Compound & Space group & System & Functional & Remark & Result \\
\hline
cubic ZnTe & F$\bar{4}$3m & Ge-on-Te substitution, 1 in 16 & HSE06 & doubtful & total magnetization of the cell 0.250 Bohr magnetons; largest local spin magnetic moment μ$_{spin}$ 0.052 Bohr magnetons \\
tetragonal Al$_3$B$_2$As$_5$ & I$\bar{4}$m2 & neutral Al-site vacancy (site 1 of 2), 50-atom cell & AM05 & doubtful & total magnetization of the cell 0.001 Bohr magnetons; largest local spin magnetic moment μ$_{spin}$ 0.000 Bohr magnetons \\
tetragonal BaYF$_5$ & P4/mmm & neutral Y-site vacancy, 28-atom cell & PBEsol & - & total magnetization of the cell 3 Bohr magnetons; largest local spin magnetic moment μ$_{spin}$ 0.229 Bohr magnetons \\
rhombohedral BaMnO$_3$ & R3m & neutral O-site vacancy (site 1 of 3), 30-atom cell & PBEsol & - & total magnetization of the cell 6 Bohr magnetons; largest local spin magnetic moment μ$_{spin}$ 2.811 Bohr magnetons \\
rhombohedral KScIn$_2$Br$_6$ & R3 & Pb-on-In substitution (site 2 of 2), 1 in 6 & LDA & - & total magnetization of the cell 0.985 Bohr magnetons; largest local spin magnetic moment μ$_{spin}$ 0.404 Bohr magnetons \\
orthorhombic Ag$_2$SbBS$_4$ & Pmn2$_1$ & neutral B antisite on the S site (site 1 of 3), 32-atom cell & LDA & - & total magnetization of the cell 0.925 Bohr magnetons; largest local spin magnetic moment μ$_{spin}$ 0.127 Bohr magnetons \\
monoclinic LaIn$_2$BiSe$_4$ & P2/m & As-on-Se substitution (next to 2 Bi, 3 In and 1 La), 1 in 16 & r2SCAN & doubtful & total magnetization of the cell 0.333 Bohr magnetons; largest local spin magnetic moment μ$_{spin}$ 0.091 Bohr magnetons \\
Ruddlesden-Popper Ba2SnO4 & I4/mmm & Ir substituting for Sn, 1 in 5 & HLE16 & - & total magnetization of the cell 1.002 Bohr magnetons; largest local spin magnetic moment μ$_{spin}$ 0.603 Bohr magnetons \\
monoclinic Y$_4$N$_2$STe$_2$ & C2/m & neutral interstitial H atom, 27-atom cell & PBEsol & doubtful & total magnetization of the cell 0.205 Bohr magnetons; largest local spin magnetic moment μ$_{spin}$ 0.011 Bohr magnetons \\
Fe3Al2Si3 & P-1 & W substituting for Fe (8-fold site), 1 in 12 & r2SCAN+rVV10 & doubtful: the moment doesn't fit the electron count, so bands are partly filled on this k-mesh & total magnetization of the cell 1.859 Bohr magnetons; largest local spin magnetic moment μ$_{spin}$ 1.130 Bohr magnetons \\
CsNiC2N2Cl & I4/mmm & Cu substituting for Ni (next to 4 C), 1 in 4 & WC & doubtful & total magnetization of the cell 3 Bohr magnetons \\
Mg2CoWO6 & R3 & neutral W vacancy, 40-atom cell & PBEsol & - & total magnetization of the cell 12 Bohr magnetons; largest local spin magnetic moment μ$_{spin}$ 2.567 Bohr magnetons \\